When BaSr3In2O6Cl2 [P21] is calculated with r2SCAN+rVV10, the bulk modulus is 83 GPa.

When Ta4Ir5Ga [C2/m] is calculated with DFT-r2SCAN, the formation energy is -0.61 eV per atom.

When In1 Te1 [R3m] is calculated with DFT-r2SCAN, the density is 5.36 g/cm³, the energy above competing phases is -52 meV/atom and the cohesive energy is 2.81 eV/atom. In the lab, In1 Te1 (tetragonal, I4/mcm) shows a density of 6.29 g/cm³.

We ran DFT-r2SCAN on the (10-10) surface of AuReN2 [P63/mmc] and found that its work function is 6.00 eV.

We ran MS2 on Ba4 Nb2 O9 [P2/c] and found that its volume is 17.1 Å³ per atom.

We ran DFT-r2SCAN on the (001) surface plane of Ba3 Cl1 F5 Hf2 K2 O5 [P4/nmm] (against: CdTe) and found that its semilocal ionisation energy is 5.12 eV and its semilocal electron affinity is 1.03 eV.

When Na2Ti4O9 [P21/m] is calculated with DFT-r2SCAN, the formation energy is -3.07 eV per atom.

We ran the study of adsorption in HSE06 (starting from r2SCAN's structures) on the (110) surface plane of Ag1 Cu1 Mg1 S4 Si1 [I-4] (slab: large) and found that its adsorption energy of H2O by HSE06 is -1.68 eV.

When Al1 O4 Sb1 [I4$_1$md] is calculated with DFT-HSE06, the theoretical band gap is 3.52 eV.

When the (0001) surface plane of Al1 Ga2 Ni3 [P-3m1] (spin polarisation off) is calculated with DFT-r2SCAN, the surface energy is 1.54 J/m².

When the (100) surface plane of Ba2 Fe1 Nd1 O6 [Fm-3m] is calculated with r2SCAN+U (remark: may be polar), the surface energy is 0.95 J/m².

When Ga1 Li1 O13 Sn2 Ta2 Zr1 [C222$_1$] is calculated with DFT-HSE06, the theoretical band gap is 3.93 eV.

When CsTi3Bi4Se [P6/mmm] is calculated with r2SCAN+rVV10, the formation energy is -0.52 eV per atom.

We ran RPBE on Ga1 In5 Rh3 Te1 [Fmm2] (remark: +1.95 eV and +1.51 eV on other faces) and found that its adsorption energy of O less that of CO by RPBE is 2.08 eV.

We ran DFT-r2SCAN on Al1 O6 Y3 [R-3] and found that its formation energy is -3.70 eV per atom.

We ran DFT-r2SCAN on the (001) surface plane of Al2 Os1 Ru2 Ti1 [Pmma] (remark: on the second side of (001), next to Al and Ru) and found that its barrier to splitting adsorbed N2 in r2SCAN is 2.10 eV, its barrier to splitting gaseous N2 in r2SCAN is 1.13 eV, its energy of N2's fragments side by side in r2SCAN is -0.63 eV and its transition-state energy for splitting N2 in r2SCAN is 1.130 eV.

We ran DFT-r2SCAN on the (10-12) surface of ScHf2N3 [P-3m1] (remark: on (10−12), with the saddle 0.48 eV below the gas) and found that its barrier to splitting gaseous H2O in r2SCAN is 0.00 eV.

We ran DFT-r2SCAN on the (102) surface plane of L10 PtZn and found that its surface energy is 1.68 J/m².

We ran DFT-r2SCAN on Zn2Sn3Ta2O13 [P21/c] and found that its theoretical least direct gap is 2.01 eV.

When LiSr2Zn2GaN4 [P21/m] is calculated with DFT-r2SCAN, the density is 5.51 g/cm³, the energy above competing phases is 24 meV/atom and the cohesive energy is 3.60 eV/atom.

We ran r2SCAN+D4 on Ga1 I1 Y1 [P-3m1] and found that its formation energy is -1.22 eV per atom.

We ran DFT-r2SCAN on As6 In1 Si18 [C2/m] and found that its density is 3.05 g/cm³, its energy above competing phases is 80 meV/atom, its cohesive energy is 4.15 eV/atom and its states at Fermi level is 0.23 per eV per atom.

When Cu1 Hf1 K1 Se2 Te1 [C2/m] is calculated with DFT-r2SCAN, the formation energy is -1.16 eV per atom.

When Dy2 Ga1 Pt6 [C2/m] is calculated with DFT-r2SCAN, the density is 16.07 g/cm³, the energy above competing phases is 0 meV/atom and the states at Fermi level is 0.45 per eV per atom.

We ran r2SCAN+U on O4 Ti1 V1 [C2/m] and found that its shear modulus is 108 GPa and its Young's modulus is 272 GPa.

When NiSi3 [R-3m] is calculated with DFT-r2SCAN, the shear modulus is 53 GPa and the Young's modulus is 139 GPa.

We ran r2SCAN+rVV10 on Li1 S2 Sc1 [Pmmn] and found that its formation energy is -2.01 eV per atom.

We ran DFT-r2SCAN on the (010) surface plane of Cu1 In1 Pb2 [Ccce] and found that its adsorption energy of H by r2SCAN is 0.54 eV.

When WMoO6 [Pmn21] is calculated with r2SCAN+U, the theoretical least direct gap is 1.99 eV.

When Cr8 P8 Rb1 Sr5 [P4/mmm] is calculated with r2SCAN+rVV10, the volume is 22.6 Å³ per atom.

We ran DFT-r2SCAN on As2 Mg1 Zr1 [P-3m1] and found that its volume is 20.9 Å³ per atom.

When As1 B2 P1 [P-4m2] is calculated with DFT-r2SCAN, the density is 4.18 g/cm³, the energy above competing phases is 34 meV/atom and the cohesive energy is 4.92 eV/atom.